{"compound": "alpha-Cl2Mg", "space_group": "R-3m, rhombohedral", "system": "neutral O interstitial, under +2% of biaxial strain in the (0001) plane, 36-atom cell, Cl-rich", "method": "SevenNet-l3i5 (machine-learned potential)", "remark": "doubtful: it includes the strain energy of another functional's geometry", "defect formation energy [eV]": 0.83}
{"compound": "MoN2Ta", "space_group": "P-3m1, trigonal", "system": "neutral Mo vacancy, 36-atom cell, from the pure elements", "method": "PET-OMat-S (machine-learned potential)", "defect formation energy [eV]": 1.08}
{"compound": "Ge13Si3", "space_group": "Cm, monoclinic", "system": "neutral Si vacancy (site 3 of 3), 32-atom cell, Ge-rich", "method": "PBE", "remark": "doubtful", "defect formation energy [eV]": 2.19}
{"compound": "Ga4S2SeTe", "space_group": "P3m1, trigonal", "system": "neutral H interstitial, 32-atom cell, from the pure elements", "method": "PBE+D4", "remark": "doubtful: it includes the strain energy of another functional's geometry", "defect formation energy [eV]": 1.72}